First-principles data

## ScAgO2 [P63/mmc, #194], pressurized to 8 GPa
r²SCAN results
remark: without LO-TO splitting
highest phonon wavenumber at q = 0 (without LO–TO splitting): 718 cm-1

## BaCu3In [I4mm, #107]
HSE06 results
remark: without LO-TO splitting
highest phonon wavenumber at q = 0 (without LO–TO splitting): 168 cm-1